At the HSE06 on r2SCAN geometries level, an In atom (neighbours O at 2.10, 2.12, 2.14, 2.20 and 2.23 Å; nearest metal Zn at 3.01 Å; 3.61 Å from the defect) at an O vacancy holding one H (charge 0; as H on metal; the missing O was bonded to 1 In, 1 Ga and 1 Zn; nearest metals Ga at 1.7 Å, Zn at 1.9 Å, Zn at 2.9 Å, In at 3.1 Å and In at 3.6 Å) in InGaZnO4 (amorphous, low density, 5.24 g/cm³) (remark: a learned potential made the glass; it may ionize in a larger cell) shows a s-orbital spin population in the atom's PAW sphere of 0.007 electrons, an on-site p spin magnetisation within the PAW radius of 0.001 electrons and a d spin density integrated over the atom's PAW sphere of 0.000 electrons. According to LAK on r2SCAN geometries, a Zn atom (neighbours O at 1.90, 1.92 and 1.98 Å; H at 1.72 Å; nearest metal Ga at 2.85 Å; 1.72 Å from the defect) at interstitial H (charge 0; as H on metal; nearest metals Zn at 1.6 Å, Zn at 1.7 Å, Zn at 2.6 Å, Zn at 2.7 Å and Ga at 3.3 Å) in Ga-Zn-O in the amorphous phase (Ga:Zn at. ratio 1:5) (remark: a learned potential made the glass; the structure isn't a minimum in HSE06; this form is never the stable one in HSE06) has a s-orbital spin population in the atom's PAW sphere of -0.007 electrons, an on-site p spin magnetisation within the PAW radius of 0.003 electrons and a d spin density integrated over the atom's PAW sphere of 0.045 electrons. According to r2SCAN meta-GGA, an O atom (neighbours Ga at 1.89 Å (which has 4 O), Zn at 1.97 Å (3 O), Zn at 2.13 Å (4 O), In at 2.60 Å (6 O); 3.42 Å from the defect) at an O vacancy (charge +1; the missing O was bonded to 1 In, 1 Ga and 2 Zn; nearest metals Zn at 1.9 Å, Zn at 1.9 Å, In at 2.2 Å, Ga at 2.9 Å and Ga at 3.6 Å) in non-crystalline In–Ga–Zn oxide with [In]:[Ga]:[Zn] = 1:1:2 (remark: a learned potential made the glass; it may ionize in a larger cell; this form is never the stable one in HSE06) has a s-orbital spin population in the atom's PAW sphere of 0.003 electrons and an on-site p spin magnetisation within the PAW radius of 0.040 electrons. At the HSE06 on r2SCAN geometries level, an H atom (neighbours Ga at 1.77 Å (which has 3 O), Zn at 1.86 Å (3 O), Zn at 2.02 Å (3 O); nearest O at 2.70 and 2.73 Å) at an O vacancy holding one H (charge 0; as H on metal; the missing O was bonded to 1 Ga and 3 Zn; nearest metals Ga at 1.8 Å, Zn at 1.9 Å, Zn at 2.2 Å, Zn at 2.7 Å and Zn at 3.3 Å) in non-crystalline In–Ga–Zn oxide with [In]:[Ga]:[Zn] = 1:3:6 (remark: a learned potential made the glass; this form is never the stable one in HSE06) shows a s-orbital spin population in the atom's PAW sphere of 0.001 electrons. At the HSE06 on r2SCAN geometries level, an In atom (neighbours O at 2.10, 2.17, 2.24, 2.24, 2.25 and 2.40 Å; nearest metal Ga at 3.06 Å; 4.6 Å from the defect) at an O vacancy (charge +1; the missing O was bonded to 3 In and 1 Ga; nearest metals Ga at 1.8 Å, In at 2.3 Å, In at 2.6 Å, In at 2.7 Å and In at 3.7 Å) in non-crystalline In–Ga–Zn oxide with [In]:[Ga]:[Zn] = 3:2:1 (remark: a learned potential made the glass; this form is never the stable one in HSE06) shows a s-orbital spin population in the atom's PAW sphere of 0.003 electrons, an on-site p spin magnetisation within the PAW radius of 0.001 electrons and a d spin density integrated over the atom's PAW sphere of 0.000 electrons. According to r2SCAN meta-GGA, an O atom (neighbours Ga at 1.82 Å (which has 3 O), Ga at 1.99 Å (5 O), In at 2.18 Å (5 O); 5.64 Å from the defect) at an O vacancy holding one H (charge 0; as H on metal; the missing O was bonded to 1 In, 1 Ga and 2 Zn; nearest metals Zn at 1.7 Å, Zn at 1.9 Å, Ga at 2.2 Å, In at 2.4 Å and Ga at 3.5 Å) in non-crystalline In–Ga–Zn oxide with [In]:[Ga]:[Zn] = 1:4:1 (remark: a learned potential made the glass; this form is never the stable one in HSE06) has a s-orbital spin population in the atom's PAW sphere of 0.005 electrons and an on-site p spin magnetisation within the PAW radius of 0.086 electrons. According to HSE06 on r2SCAN geometries, an O atom (neighbours Ga at 2.00 Å (which has 4 O), Ga at 2.12 Å (5 O), In at 2.21 Å (5 O), In at 2.32 Å (6 O); 2.07 Å from the defect) at an O vacancy (charge +1; the missing O was bonded to 3 In and 1 Ga; nearest metals Ga at 2.1 Å, In at 2.1 Å, In at 2.3 Å, In at 2.5 Å and Ga at 3.3 Å) in In-Ga-O in the amorphous phase (In:Ga at. ratio 1:1) (remark: a learned potential made the glass; this form is never the stable one in HSE06) has a s-orbital spin population in the atom's PAW sphere of 0.008 electrons and an on-site p spin magnetisation within the PAW radius of 0.038 electrons. According to LAK on r2SCAN geometries, an In atom (neighbours O at 2.17, 2.18, 2.20, 2.20, 2.20 and 2.26 Å; nearest metal Zn at 3.16 Å; 5.67 Å from the defect) at an O vacancy holding one H (charge 0; as H on metal; the missing O was bonded to 2 In and 1 Zn; nearest metals Zn at 1.8 Å, In at 2.1 Å, In at 2.3 Å, In at 3.4 Å and Zn at 3.4 Å) in amorphous In-Ga-Zn oxide (In:Ga:Zn = 2:1:3) (remark: a learned potential made the glass; it may ionize in a larger cell; this form is never the stable one in HSE06) has a s-orbital spin population in the atom's PAW sphere of 0.003 electrons, an on-site p spin magnetisation within the PAW radius of 0.002 electrons and a d spin density integrated over the atom's PAW sphere of 0.001 electrons. According to HSE06 on r2SCAN geometries, an O atom (neighbours Zn at 1.97 Å (which has 4 O), Zn at 2.00 Å (4 O), Zn at 2.02 Å (5 O), In at 2.09 Å (4 O); 3.1 Å from the defect) at an O vacancy (charge +1; the missing O was bonded to 2 In and 2 Zn; nearest metals In at 2.0 Å, Zn at 2.1 Å, In at 2.2 Å, Zn at 2.9 Å and Zn at 3.5 Å) in In-Zn-O in the amorphous phase (In:Zn at. ratio 1:2) (remark: a learned potential made the glass; it may ionize in a larger cell; this form is never the stable one in HSE06) has a s-orbital spin population in the atom's PAW sphere of 0.005 electrons and an on-site p spin magnetisation within the PAW radius of 0.035 electrons. At the HSE06 on r2SCAN geometries level, an O atom (neighbours Zn at 1.90 Å (which has 3 O), In at 2.18 Å (5 O), In at 2.20 Å (5 O), In at 2.39 Å (6 O); 2.73 Å from the defect) at interstitial H (charge 0; as H on metal; nearest metals Zn at 1.7 Å, Zn at 1.8 Å, Ga at 2.9 Å, In at 3.0 Å and Zn at 3.1 Å) in non-crystalline In–Ga–Zn oxide with [In]:[Ga]:[Zn] = 5:1:6 (remark: a learned potential made the glass; the structure isn't a minimum in HSE06; this form is never the stable one in HSE06) shows a s-orbital spin population in the atom's PAW sphere of 0.002 electrons and an on-site p spin magnetisation within the PAW radius of 0.100 electrons. According to LAK on r2SCAN geometries, an O atom (neighbours Ga at 1.85 Å (which has 4 O), Ga at 1.86 Å (4 O), Ga at 1.99 Å (4 O); 3.24 Å from the defect) at an O vacancy holding two H (charge +1; as one H on metal and a hydroxyl; the missing O was bonded to 3 Ga; nearest metals Ga at 1.9 Å, Ga at 1.9 Å, Ga at 2.5 Å, Ga at 3.3 Å and Ga at 3.5 Å) in amorphous Ga2O3 (remark: a learned potential made the glass; this form is never the stable one in HSE06) has a s-orbital spin population in the atom's PAW sphere of 0.016 electrons and an on-site p spin magnetisation within the PAW radius of 0.065 electrons. At the r2SCAN meta-GGA level, an H atom (neighbours In at 1.72 Å (which has 4 O), In at 2.18 Å (4 O); nearest O at 2.11 and 2.61 Å) at an O vacancy holding one H (charge 0; as H on metal; the missing O was bonded to 3 In and 1 Ga; nearest metals Ga at 1.6 Å, In at 2.3 Å, In at 2.5 Å, In at 3.6 Å and Ga at 3.8 Å) in amorphous In-Ga-Zn oxide (In:Ga:Zn = 3:1:1) (remark: a learned potential made the glass; it may ionize in a larger cell; this form is never the stable one in HSE06) shows a s-orbital spin population in the atom's PAW sphere of 0.023 electrons. At the HSE06 on r2SCAN geometries level, an In atom (neighbours O at 2.08, 2.13, 2.15, 2.17 and 2.32 Å; nearest metal Ga at 3.02 Å; 3.09 Å from the defect) at an O vacancy (charge +1; the missing O was bonded to 2 In and 2 Zn; nearest metals In at 1.7 Å, Zn at 2.0 Å, Zn at 2.3 Å, Ga at 3.0 Å and In at 3.1 Å) in non-crystalline In–Ga–Zn oxide with [In]:[Ga]:[Zn] = 1:1:4 (remark: a learned potential made the glass; this form is never the stable one in HSE06) shows a s-orbital spin population in the atom's PAW sphere of 0.002 electrons, an on-site p spin magnetisation within the PAW radius of -0.001 electrons and a d spin density integrated over the atom's PAW sphere of 0.000 electrons. At the LAK on r2SCAN geometries level, an In atom (neighbours O at 2.09, 2.10, 2.12, 2.16 and 2.24 Å; nearest metal In at 3.16 Å; 5.02 Å from the defect) at an O vacancy holding one H (charge 0; as H on metal; the missing O was bonded to 2 In and 1 Ga; nearest metals In at 1.9 Å, In at 2.0 Å, Ga at 2.7 Å, In at 3.4 Å and In at 3.6 Å) in In-Ga-O in the amorphous phase (In:Ga at. ratio 2:1) (remark: a learned potential made the glass; it may ionize in a larger cell; this form is never the stable one in HSE06) shows a s-orbital spin population in the atom's PAW sphere of 0.004 electrons, an on-site p spin magnetisation within the PAW radius of 0.002 electrons and a d spin density integrated over the atom's PAW sphere of 0.001 electrons. According to r2SCAN meta-GGA, an H atom (neighbours In at 1.81 Å (which has 5 O), In at 2.11 Å (4 O); nearest O at 2.63 and 2.69 Å) at an O vacancy holding one H (charge 0; as H on metal; the missing O was bonded to 3 In and 1 Ga; nearest metals In at 1.8 Å, In at 2.4 Å, Ga at 2.5 Å, In at 3.5 Å and In at 3.6 Å) in non-crystalline In–Ga–Zn oxide with [In]:[Ga]:[Zn] = 2:1:1 (remark: a learned potential made the glass; this form is never the stable one in HSE06) has a s-orbital spin population in the atom's PAW sphere of 0.005 electrons. At the r2SCAN meta-GGA level, a Ga atom (neighbours O at 1.80, 1.86 and 1.88 Å; H at 1.61 Å; nearest metal In at 3.02 Å; 1.61 Å from the defect) at an O vacancy holding one H (charge 0; as H on metal; the missing O was bonded to 1 In and 2 Ga; nearest metals Ga at 1.9 Å, In at 2.6 Å, Ga at 2.7 Å, In at 3.0 Å and In at 3.6 Å) in non-crystalline In–Ga–Zn oxide with [In]:[Ga]:[Zn] = 1:2:1 (remark: a learned potential made the glass; this form is never the stable one in HSE06) shows a s-orbital spin population in the atom's PAW sphere of 0.012 electrons, an on-site p spin magnetisation within the PAW radius of 0.015 electrons and a d spin density integrated over the atom's PAW sphere of 0.002 electrons.